Ag3Mg2SbO6 [#151] by r2SCAN meta-GGA (remark: without LO-TO splitting) -> top optical phonon 717 cm-1
Be2SiO4 [#148] by r2SCAN meta-GGA (remark: without LO-TO splitting) -> top optical phonon 1031 cm-1